DFT results

At the AM05 level, Cu₃Ni₂ (Immm, No. 71) (+1% biaxial strain in the (100) plane) shows a N(E) within ~0.2 eV of EF of 0.989 states/eV per atom and a largest local spin magnetic moment μ_spin of 0.113 μ_B.
At the DFT (LDA) level, NiCuAl (Imma) (at 4.5 GPa) shows a N(E) within ~0.2 eV of EF of 0.475 states/eV per atom.
According to DFT (PBEsol), Zn₄Pt₅Co (P4/mmm, No. 123) (+1% biaxial strain in the (001) plane, other dimensions held) has a N(E) within ~0.2 eV of EF of 0.455 states/eV per atom, a spin polarization ratio near the Fermi energy of -43.68 %, a largest local spin magnetic moment μ_spin of 2.016 μ_B, an E(ε) − E(0) of 3.929 meV per atom and an average in-plane stress (σxx + σyy)/2 (tensile > 0) of 4.427 GPa.
At the DFT (r2SCAN) level, Al₄Ni₃Ru (P4/mmm, No. 123) shows a N(E) within ~0.2 eV of EF of 0.355 states/eV per atom, a modulus of rigidity (Hill average) of 102.8 GPa, an E_VRH of 260.8 GPa, an elastic stiffness c11 of 288.6 GPa, an elastic stiffness c12 of 132.7 GPa and an elastic stiffness c13 of 143.7 GPa.